rev-vdW-DF2 run on α-cristobalite SiO2(101) with a single-silanol density of 4.9 nm⁻², band of the bend of OH bonded to Si (mixed with the rock of CH3 bonded to N; the higher in wavenumber of 2 such; one mode per cell) at the reacting site after the step O-HfCl3* + MeNH2 → O-HfCl2(NHMe)* + HCl (earlier: HfCl4 binds at O-H and loses Cl as HCl), 1.6 nm² surface cell (remark: not checked against measurements; the product may have lower forms) finished: IR intensity per cell from the dynamic dipole normal to the surface = 12 km/mol